1. niobium in Im-3m, unsupported nanowire of diameter 1.32 nm with its axis along [100], made, 25 atoms/cell: RPBE on rescaled r2SCAN geometries (remark: functionals differ widely on its moments) N(E_F) 1.70 states/(eV atom)
2. molybdenum in Im-3m, free-standing (111) slab, 0.73 nm thick,, 8 atomic layers thick, top surface covered by an ordered nitrogen overlayer at 5.8 atoms nm⁻²: PBEsol on rescaled r2SCAN geometries DOS(E_F) normalised by the number of atoms in the conductor 0.632 states/(eV atom)
3. ruthenium aluminide in Pm-3m, Cu randomly substituted for Ru, defect-to-lattice-site ratio 2.8:100, corresponding to 6% of the ruthenium positions: PBEsol N(E_F) 0.74 states/(eV atom)
4. nickel disilicide in Fm-3m, free-standing (111) slab, 0.31 nm thick,, 3 atomic layers, Si termination top and bottom, bulk-truncated d_12(Si–Ni) = 0.78 Å: RPBE on rescaled r2SCAN geometries N(E_F) 0.567 states/(eV atom)
5. nickel monosilicide in Pnma, random vacancies on the Si sublattice, defect-to-lattice-site ratio 3.1:100, corresponding to 6% of the silicon positions: PBEsol (remark: a cell changed shape, which a film might not allow) N(E_F) 0.27 states/(eV atom)
6. copper in Fm-3m, free-standing (100) slab, 0.54 nm thick,, thickness of 3 atomic planes: PBEsol on rescaled r2SCAN geometries N(E_F) 0.335 states/(eV atom)
7. TaN in P-6m2, free-standing 1.01 nm thick (0001) film, 7 atomic layers, both faces Ta-terminated: PBEsol + non-self-consistent spin-orbit coupling on rescaled r2SCAN geometries (remark: functionals differ widely on its moments) N(E_F) 0.436 states/(eV atom)
8. niobium arsenide in I4_1md, unsupported nanowire of diameter 0.61 nm with its axis along [110], made, 8 atoms per unit cell, composition Nb4As4: r2SCAN (remark: partly reconstructed from the ideal cut) N(E_F) 0.289 states/(eV atom)